Calculated properties

Mo(110), with half a layer of O in threefold hollows (2×1), C atom (bonded to 3 H and N; one of 8 alike) of intact adsorbed Zr(NMe2)4, coverage 0.89 per nm²
functional: r2SCAN on r2SCAN+rVV10 geometries
remark: partly dissociated, with a bond stretched by over 18%
Bader charge of C (ground state): 0.28 e
Bader charge of C (with the core hole, counting its charge): -0.82 e
adsorbate's gain of Bader electrons with the core hole (which overstates the charge transfer): 0.42
range of the initial-state C 1s shifts over the like atoms (highest less lowest): 0.55 eV

amorphous SiO2 with 4.1 OH per nm², C atom (in C6H16NSi; bonded to 2 H, N and C; one of 2 alike) of the adsorbed product of the step O-H* + SiMe3(NEt2) → O-SiMe2(NEt2)* + CH4, coverage 0.69 per nm²
functional: r2SCAN on r2SCAN+rVV10 geometries
remark: one small patch, and a learned potential made the glass; the surface is metastable, as it has a lower form; the product may have lower forms
Bader charge of C (ground state): 0.39 e
Bader charge of C (with the core hole, counting its charge): -0.73 e
adsorbate's gain of Bader electrons with the core hole (which overstates the charge transfer): 0.07
range of the initial-state C 1s shifts over the like atoms (highest less lowest): 0.13 eV

Ru(0001) with a quarter monolayer of atomic oxygen adsorbed at hcp hollows in a (2×2) arrangement, C atom (bonded to 3 H and N; C-N 1.46 Å; one of 4 alike) of intact adsorbed ZrCp(NMe2)3, adsorbate coverage of 0.99 per nm²
functional: r2SCAN on r2SCAN+rVV10 geometries
Bader charge of C (ground state): 0.39 e
Bader charge of C (with the core hole, counting its charge): -0.77 e
adsorbate's gain of Bader electrons with the core hole (which overstates the charge transfer): 0.50
range of the initial-state C 1s shifts over the like atoms (highest less lowest): 0.25 eV

hydroxylated monoclinic HfO$_{2}$(-111) surface (2.3 terminal OH/nm², 2.3 bridging OH/nm²), C atom (bonded to 2 H, C and Zn) of intact adsorbed ZnEt2, adsorbate coverage of 0.76 per nm²
functional: r2SCAN on r2SCAN+rVV10 geometries
Bader charge of C (ground state): -0.28 e
Bader charge of C (with the core hole, counting its charge): -1.10 e
adsorbate's gain of Bader electrons with the core hole (which overstates the charge transfer): 0.18

dimerized Si(100) (2×1) with a monolayer of Cl, one on each dimer atom, C atom (in C3H6O2; bonded to 3 H and C) of reacted EtCOOH (inserted into a surface Si-Si bond), adsorbate coverage of 0.85 per nm²
functional: r2SCAN on r2SCAN+rVV10 geometries
remark: other products may be lower
Bader charge of C (ground state): -0.03 e
Bader charge of C (with the core hole, counting its charge): -1.11 e
adsorbate's gain of Bader electrons with the core hole (which overstates the charge transfer): 0.17

hydroxylated α-Al$_{2}$O$_{3}$(0001) surface with 15.3 bridging OH groups per nm², C atom (in C2F3O2; bonded to 3 F and C) of the adsorbed product of the step OH* + CF3COOH → O2CCF3* + H2O, adsorbate coverage of 0.73 per nm²
functional: r2SCAN on r2SCAN+rVV10 geometries
remark: the product may have lower forms
Bader charge of C (ground state): 1.84 e
Bader charge of C (with the core hole, counting its charge): 0.94 e
adsorbate's gain of Bader electrons with the core hole (which overstates the charge transfer): 0.11